Computed values

At the DFT (r2SCAN) level, intermetallic Nb2MnPd in P4/mmm shows an average QTAIM charge of Nb of 0.56 e, an average QTAIM charge of Mn of -0.20 e and an average QTAIM charge of Pd of -0.91 e.
According to DFT (r2SCAN), Y4Ni11In20 in C2/m has an average QTAIM charge of Y of 1.59 e, an average QTAIM charge of Ni of -0.59 e and an average QTAIM charge of In of 0.01 e.
At the r²SCAN+rVV10 level, the rubidium silver manganese telluride RbAgMnTe2 in Cmme shows an average QTAIM charge of Rb of 0.81 e, an average QTAIM charge of Ag of 0.07 e, an average QTAIM charge of Mn of 0.90 e and an average QTAIM charge of Te of -0.89 e.
According to r²SCAN+rVV10, ordered Rb1.5Li0.5NpS3 in C2/m has an average QTAIM charge of Rb of 0.80 e, an average QTAIM charge of Li of 0.92 e, an average QTAIM charge of Np of 2.06 e and an average QTAIM charge of S of -1.24 e.